Formula	System	Theory	Remark	Result
near-interface Ga vacancy in a pseudomorphic Al$_{0.25}$Ga$_{0.75}$N/GaN(0001) heterostructure	6.1 Å into the Al0.25Ga0.75N from interface 2, the N face, (000-1), of GaN against Al0.25Ga0.75N, at a site bonded to 4 N, Fermi level at the VBM of GaN, against α-Ga	HISS	one site in one model; a broken-symmetry spin state; a hybrid's energy for a metal is a doubtful reference; not checked against measurements	E$_{f}$ (q = +1) 6.79 eV
adsorbed O atom on the (10$\bar{1}$5) surface of Ru precovered with 1.8 C6H5C2H5 per nm²	1.69 nm² cell, PhEt: ethylbenzene	rev-vdW-DF2	this method missed its lab check on clean surfaces	E$_{form}$ using H$_{2}$O gas and H$_{2}$ gas as references -0.88 eV
CH2CH2I adsorbed on Ir(111) precovered with 2.9 PF3 per nm²	1.03 nm² cell	optB88-vdW//rev-vdW-DF2	the same calculation in rev-vdW-DF2 missed its lab check on clean surfaces	formation energy E$_{f}$ with respect to gaseous CH$_{4}$, HI and H$_{2}$ 0.53 eV; adsorption energy relative to that on the clean surface (positive = destabilized) 0.13 eV
C2H5 adsorbed on Mo(110) precovered with 5.3 Br per nm²	1.12 nm² cell	rev-vdW-DF2	this method missed its lab check on clean surfaces; the layer rearranges into a higher form than its reference, and a lower one may exist	E$_{form}$ using CH$_{4}$ gas and H$_{2}$ gas as references 1.08 eV; adsorption energy relative to that on the clean surface (positive = destabilized) 0.67 eV
Al(CH$_{3}$)$_{2}$ on the Al/Co-terminated (110) surface of CoAl at an initial CH$_{2}$CHCH$_{2}$ coverage of 3.3 nm⁻²	in-plane cell area 0.91 nm²	optB88-vdW//rev-vdW-DF2	the same calculation in rev-vdW-DF2 missed its lab check on clean surfaces	formation energy with Al(s), CH$_{4}$(g) and H$_{2}$(g) as reference states -0.21 eV
zinc on the silicon site near the interface of a-SiO$_{2}$ on a-InGaZnO$_{4}$	5.7 Å into the amorphous SiO2 from interface 2, at a site bonded to 4 O, Fermi level at the VBM of amorphous InGaZnO4, against hcp Zn and Si	HSE06	one site in one model; includes a wider rearrangement of the stack; a hybrid's energy for a metal is a doubtful reference; not checked against measurements	E$_{f}$ (q = -2) 12.92 eV
interstitial H near the interface of amorphous La2O3 on amorphous SiO2	2.4 Å into the amorphous SiO2 from interface 1, bonded to 1 O at charge +1, bonded to 1 Si at charge -1, Fermi level at the VBM of amorphous La2O3, against H2 molecules	HISS	one site in one model; includes a wider rearrangement of the stack; not converged with the cell's size; not checked against measurements	E$_{f}$ (q = -1) 4.45 eV
SiF$_{2}$N(CH$_{3}$)$_{2}$/ZrSi$_{2}$(021) (c < a < b setting, Si-terminated)	-	optB88-vdW//rev-vdW-DF2	the same calculation in rev-vdW-DF2 missed its lab check	formation energy relative to CH$_{4}$(g), NH$_{3}$(g), SiH$_{4}$(g), HF(g) and H$_{2}$(g) -2.49 eV
Ru(dmbd)(CO)2 adsorbed on Al/Ru-terminated RuAl(110)	dmbd: 2,3-dimethylbutadiene	rev-vdW-DF2	this method missed its lab check	formation energy relative to Ru(s), CH$_{4}$(g), H$_{2}$O(g) and H$_{2}$(g) 6.33 eV
atomic H on Al-precovered (15.6 nm⁻²) Al/Ir-terminated IrAl(110)	in-plane cell area 1.02 nm²	optB88-vdW//rev-vdW-DF2	the same calculation in rev-vdW-DF2 missed its lab check on clean surfaces	formation energy relative to H$_{2}$(g) -0.19 eV; adsorption energy relative to that on the clean surface (positive = destabilized) 0.39 eV
Rh(100) with adsorbed CHCHCCCHCHCC	-	r2SCAN+rVV10//rev-vdW-DF2	the same calculation in rev-vdW-DF2 missed its lab check	E$_{form}$ using CH$_{4}$ gas and H$_{2}$ gas as references 8.35 eV
N on the Si site near the interface of SiO$_{2}$ on Si(001)	1.5 Å into the Si from interface 2, at a site bonded to 2 O + 2 Si, Fermi level at the VBM of Si, against N2 molecules and Si	r²SCAN	one site in one model; includes a wider rearrangement of the stack; its rebonding leaves an atom further out short of a bond; not checked against measurements	E$_{f}$ (q = +1) 2.27 eV; E$_{f}$ (q = 0) 2.02 eV